Calculated properties

r²SCAN molecular dynamics predicts that a recoiling Hf atom in HfO2 (monoclinic baddeleyite structure, axes a < b < c, β = 99°, bonded to 7 O, 192-atom cell at 0 K, kicked along [-1 0.71 -0.52], 22° from pointing at a bonded neighbour, on a line that passes 0.8 Å from the O atom 4.9 Å ahead, one trajectory after a recoil of 32.6 eV) has a potential energy over the perfect crystal's (at 8.68 fs) of 3.14 eV, a potential energy over the perfect crystal's (at 12.51 fs) of 5.98 eV, a potential energy over the perfect crystal's (at 18.47 fs) of 8.69 eV, a potential energy over the perfect crystal's (at 28.38 fs) of 14.24 eV, a potential energy over the perfect crystal's (at 41.76 fs) of 16.89 eV and a potential energy over the perfect crystal's (at 62.6 fs) of 17.93 eV.